Computed values

We ran r2SCAN+rVV10 on RbTlBr4 in Pnna, #52 and found that its volume per atom is 37 Å³ per atom.